[PBEsol] Ti2Cu2SiP in Pmc21: Allen–Dynes logarithmic average frequency = 25.6 meV, product λ⟨ω²⟩ of EPC constant and mean square phonon frequency = 242 meV²
[PBEsol] LaTh₃C₃N in Pm-3m: Allen–Dynes logarithmic average frequency = 19.8 meV, London penetration depth λL in the clean limit = 104 nm, clean-limit coherence length = 113 nm, superconducting gap variation over the Fermi surface = 58 %, product λ⟨ω²⟩ of EPC constant and mean square phonon frequency = 350 meV²
[PBEsol] palladium monohydride (PdH) in P3m1: Allen–Dynes logarithmic average frequency = 27.1 meV, London penetration depth λL in the clean limit = 38 nm, clean-limit coherence length = 392 nm, superconducting gap variation over the Fermi surface = 76 %, product λ⟨ω²⟩ of EPC constant and mean square phonon frequency = 1533 meV²
[PBEsol] RhBe4Ge in F-43m: Allen–Dynes logarithmic average frequency = 29.7 meV, London penetration depth λL in the clean limit = 52 nm, clean-limit coherence length = 6132 nm, product λ⟨ω²⟩ of EPC constant and mean square phonon frequency = 628 meV²